We ran r2SCAN+D3(BJ) on beryllium sulfide (BeS) (space group No. 166) and found that its ω<sub>max</sub>(Γ) of the simulation cell is 690.2 cm⁻¹.
When lead tin selenide (Pb<sub>3</sub>SnSe<sub>4</sub>) (space group No. 12) is calculated with r²SCAN, the ω<sub>max</sub>(Γ) of the simulation cell is 143.7 cm⁻¹.
When iron nickel palladium phosphide (FeNiPd<sub>2</sub>P<sub>2</sub>) (space group No. 115) is calculated with PET-OMat-S (machine-learned potential), the ω<sub>max</sub>(Γ) of the simulation cell is 432.3 cm⁻¹.
When gallium phosphide (GaP) is calculated with r²SCAN, the ω<sub>max</sub>(Γ) of the simulation cell is 359.6 cm⁻¹.